Computed values

1. surface reaction CCN_ads → C2_ads + N_ads on single-crystal Rh(211): RPBE//rev-vdW-DF2 (remark: not checked against measurements) surface reaction energy ΔE, each adsorbate in its own cell -0.50 eV